{"formula": "180° domain wall parallel to (101̄0) in Al₀.₆₆₇Ca₀.₁₆₇Hf₀.₁₆₇N (wurtzite, P6_3mc)", "case": "IDB*-type inversion domain wall (zigzag), one random occupation of a 216-site cell", "xc": "r2SCAN+rVV10", "remark": "not checked against measurements", "wall energy [mJ/m²]": 141, "mean barrier for the wall to move one step, held flat [mJ/m²]": 379}
{"formula": "180° domain wall parallel to (101̄0) in AgI (wurtzite, P6_3mc)", "case": "IDB* zigzag inversion domain boundary, -3% biaxial strain perpendicular to the c axis", "xc": "DFT-r2SCAN", "remark": "not checked against measurements; the functionals may have ended in unlike forms of the wall; a lower form on the path isn't counted", "wall energy [mJ/m²]": -19.1}
{"formula": "180° (110) wall between ferroelectric domains of Pca21 orthorhombic ZrO₂", "case": "a twin that exchanges a and b, by the operation (b,a,-c)", "xc": "HSE06 on r2SCAN+rVV10 geometries", "remark": "not checked against measurements", "wall energy [mJ/m²]": 459.8, "barrier for the whole wall to move one step (with oxygen staying in its cation tetrahedron) [mJ/m²]": 46.0}